We ran SevenNet-0 (machine-learned potential) on HgAlSeI in P3m1 (remark: doubtful: it relaxed to a cell whose proportions differ from the given one's by over 8%) and found that its heat of formation is -0.61 eV atom⁻¹.
When CaYLiS3 in C2/m is calculated with GGA-PBEsol, the heat of formation is -1.99 eV atom⁻¹.
We ran r²SCAN+SOC on Cu3TaSe3Te in R3m (remark: doubtful: it includes the strain energy of another functional's geometry) and found that its heat of formation is -0.53 eV atom⁻¹.
When TiNi2Pb in Fm-3m is calculated with LDA, the heat of formation is -0.20 eV atom⁻¹.
We ran LDA on Y6Zn3HgIn2 in I4mm (remark: doubtful: it includes the strain energy of another functional's geometry) and found that its heat of formation is -0.49 eV atom⁻¹.
We ran HSE06 on WCo4Al3 in I4/mmm and found that its heat of formation is -0.38 eV atom⁻¹.
We ran HSE06 on ZnTl2SnP4 in I-42m and found that its heat of formation is -0.04 eV atom⁻¹.
We ran HSE06 on Ti4Ni4In2SbP in I-4 and found that its heat of formation is -0.59 eV atom⁻¹.
We ran rev-vdW-DF2 on Ba4AsSe2I in P2/m and found that its heat of formation is -1.85 eV atom⁻¹.
We ran GGA-PBEsol on ZnCP2 in R-3m and found that its heat of formation is 0.58 eV atom⁻¹.
When Ti2NbSb in Ama2 is calculated with LDA (remark: doubtful: it includes the strain energy of another functional's geometry), the heat of formation is -0.39 eV atom⁻¹.
When Mg3Pd4Zn2 in P-3m1 is calculated with HSE06 (remark: doubtful: it includes the strain energy of another functional's geometry), the heat of formation is -0.72 eV atom⁻¹.
We ran optB88-vdW on Mg3Sc4Rh in P4/mmm (remark: doubtful: it includes the strain energy of another functional's geometry) and found that its heat of formation is -0.28 eV atom⁻¹.
We ran LDA on Rb2TaNbO6 in Imm2 (remark: doubtful: it includes the strain energy of another functional's geometry) and found that its heat of formation is -2.90 eV atom⁻¹.
When CdPbTe2 in R-3m is calculated with GGA-PBEsol, the heat of formation is -0.31 eV atom⁻¹.
When V2O3 in Immm is calculated with GGA-PBEsol, the heat of formation is -2.34 eV atom⁻¹. As measured, V2O3 (R-3c) has a formation enthalpy of -296 kcal/mol (298 K).